Calculated properties

rutile GeO₂ (101) (P4₂/mnm, no. 136), 7.3 Å thick film / r2SCAN / IP 7.64 eV
BaS, (110) film, about 11 Å thick, with Sr for the outermost Ba / PBE / conduction band minimum below the vacuum level 2.44 eV
Al₃Zr (C2/m, no. 12), neutral aluminum vacancy (site 2 of 3), in the aluminum-rich limit, using a cell of 32 atoms / PET-OMAD-S (machine-learned potential) / energy of formation 2.09 eV
marcasite CrSb₂ (001), 4.7 Å thick film / PBEsol / ⟨d_NN⟩ 2.623 Å / vertical distance between the film's topmost and bottommost nuclei 2.961 Å / smallest interatomic separation 2.609 Å